{"compound": "AgF5MgZn", "space_group": "#36", "method": "DFT-HSE06", "mean atomic volume [Å3/atom]": 13.0}
{"compound": "OSc", "space_group": "#166", "method": "r²SCAN+D3(BJ)", "mean atomic volume [Å3/atom]": 14.1}
{"compound": "Cu2InPd3", "space_group": "#65", "method": "DFT-r2SCAN", "mean atomic volume [Å3/atom]": 14.5}
{"compound": "LaYNb2O8", "space_group": "I-4", "method": "DFT-PBEsol", "mean atomic volume [Å3/atom]": 13.0}
{"compound": "Cd4Hg4TeS7", "space_group": "P1", "method": "DFT-r2SCAN", "mean atomic volume [Å3/atom]": 26.9}
{"compound": "Rh3Sn", "space_group": "#194", "method": "r²SCAN+SOC", "mean atomic volume [Å3/atom]": 15.1}
{"compound": "F6RhSr", "space_group": "#166", "method": "DFT-r2SCAN", "mean atomic volume [Å3/atom]": 13.1}
{"compound": "Nb2Ru3Ti", "space_group": "#164", "method": "r²SCAN+SOC", "mean atomic volume [Å3/atom]": 15.3}